DFT results

Within DFT (PBEsol), Ga4Al2As3Sb3 [P3m1, no. 156] (-1.5% (0001) biaxial strain) is found to have an energy relative to the unstrained structure of 5.074 meV/atom and a mean biaxial stress (tension positive) of -2.071 GPa.

Within DFT (r2SCAN), Mn2Fe2Pt4Ni5 [Cm, no. 8] is found to have an a of 13.42 Å, a b-axis length of 3.732 Å, a c of 9.482 Å, a theoretical density of 12.80 g/cm3, an average nearest-neighbor distance ⟨dNN⟩ of 2.496 Å and a conventional-cell β of 134.9 degrees.

Within vdW-DF-C09, InGa3PSb3 [Pmm2, no. 25] is found to have a formation energy per atom of -0.11 eV/atom.

AgAu5Cu [Imm2, no. 44] was studied in hybrid DFT (HSE06), where its density of states within about 0.2 eV of the Fermi energy equals 0.222 states/eV per atom.

Within rVV10, ReF6 [R-3, no. 148] (under 1 GPa pressure) is found to have a volume per atom of 13.1 Å3/atom.

W3Pd2 [I4/mmm] (+2% biaxial strain in the (110) plane) was studied in PET-OMAD-S (machine-learned potential), where its energy relative to the unstrained structure equals 2.499 meV/atom and its mean biaxial stress (tension positive) equals 1.006 GPa.

Within hybrid DFT (HSE06), Ca2MgAu4Ga3 [P-4m2, no. 115] is found to have a density of states within about 0.2 eV of the Fermi energy of 0.369 states/eV per atom.

eta-TiNi3 [P63/mmc, no. 194] was studied in hybrid DFT (HSE06), where its density of states within about 0.4 eV of the Fermi energy equals 0.137 states/eV per atom.

Within Hartree-Fock, In4Ga3AlAs8 [P-4m2, no. 115] (under uniaxial strain of +3% in the [110] direction) is found to have a calculated min. direct gap of 6.384 eV.

Within MACE-MPA-0 (machine-learned potential), NaAg3HfTe4 [P-43m, no. 215] is found to have a polycrystalline shear modulus in the Voigt-Reuss-Hill approximation of 4.59 GPa, a Hill Young's modulus EH of 12.99 GPa, an elastic stiffness coefficient c11 of 36.94 GPa, an elastic stiffness coefficient c12 of 20.66 GPa, an elastic stiffness coefficient c44 of 3.06 GPa and a Poisson's ratio (Voigt–Reuss–Hill average) of 0.417.

PtPdSi [Amm2] (+3% uniaxial strain along [100]) was studied in PET-OMat-S (machine-learned potential), where its energy relative to the unstrained structure equals 4.019 meV/atom and its axial stress under uniaxial loading (tensile positive) equals 3.061 GPa.

Within DFT (PBEsol), Sr6Pt2Au [P-31m] (-2.4% biaxial strain in the (0001) plane) is found to have an energy relative to the unstrained structure of 6.395 meV/atom and a mean biaxial stress (tension positive) of -1.171 GPa.